DFT results

Calculations on a pair made of a F-on-O substitution and a F interstitial in monoclinic ZrO₂ (P2₁/c) (charge +1, spin 1/2, on the O site with 3 Zr at a mean 2.09 Å, about C1 symmetry, nucleus: Zr with 7 O at 2.05 to 2.27 Å, 3.53 Å from the atom with the most spin) with hybrid DFT (HSE06) (remark: the isotropic part lacks core polarization) yield a ⁹¹Zr dipolar hyperfine term T (A∥ = a_iso + 2T) of -0.11 MHz.